Calculated properties

BiScO3 (No. 14), (001) facet, 15.0-Å-thick slab by HISS -> ionization energy 6.49 eV
InAu3 (No. 221), neutral Au(i), Au-rich environment, 32 atoms per supercell by OFR2 (remark: doubtful: it includes the strain energy of another functional's geometry) -> defect formation energy 1.01 eV
InLuBa2O5 (No. 8) by r²SCAN (remark: doubtful) -> hole mass (harmonic mean over directions) 3.382 m_e
CrMo2WN4 (No. 156), Ti(Cr) (site 2 of 2), 25% Ti doping by LDA -> density of states within about 0.4 eV of the Fermi level 0.487 states/eV per atom
β-ZrSi, Sn(Si), sublattice concentration 1/12 by r²SCAN -> density of states within about 0.4 eV of the Fermi level 0.335 states/eV per atom
Zn2Pd8Se (No. 123), neutral V(Se), 44-atom supercell by BEEF-vdW -> density of states within about 0.4 eV of the Fermi level 0.767 states/eV per atom
PtCoF6 (No. 163), neutral V(Co), 48-atom supercell, referenced to the pure elements by r²SCAN (remark: doubtful) -> defect formation energy 4.98 eV
Rb2SiH5F (No. 107), neutral V(Rb), 36-atom supercell, referenced to the pure elements by r²SCAN -> defect formation energy 3.92 eV
Zr2Al4C5 (No. 166), Mn(Al) (site 1 of 2), sublattice concentration 1/12 by PBEsol -> density of states within about 0.4 eV of the Fermi level 0.117 states/eV per atom, spin polarisation near the Fermi level 9.20 %, net spin moment of the cell 1.999 μB, largest spin moment on one atom 1.614 μB
AuYSi (No. 186), (11-20) facet, 8.5-Å-thick slab by PBEsol -> work function 3.88 eV
karrooite (MgTi2O5) (Cmcm), In substituting for Ti, 1 in 12 by HSE12 (remark: doubtful) -> theoretical widest gap near the Fermi level 2.856 eV; vs expt.: undoped MgTi2O5 (Cmcm): band gap = 3.6 eV (298 K)
L21 AlFeCo2, Si(Al), sublattice concentration 1/8 by r²SCAN+rVV10 (remark: doubtful) -> density of states within about 0.4 eV of the Fermi level 0.273 states/eV per atom, spin polarisation near the Fermi level 31.19 %
Mo2SSeTe2 (No. 8), 2D form, 4L by HSE06+D3 -> mean distance to the nearest neighbour 2.506 Å, height between the outermost atoms 24.33 Å, mean spacing of the layers 6.847 Å
scheelite-type WBaO4, Ag(W), sublattice concentration 1/4 by mBEEF -> net spin moment of the cell 3 μB, largest spin moment on one atom 0.639 μB
TlMgCsF4 (No. 107), neutral V(F) (2-fold site), 35-atom supercell by MS2 -> net spin moment of the cell 1 μB, largest spin moment on one atom 0.049 μB
BiSb3Se6 (No. 11), (100) facet, 11.4-Å-thick slab by r²SCAN+SOC (remark: doubtful: it includes the strain energy of another functional's geometry) -> surface energy 0.19 J/m2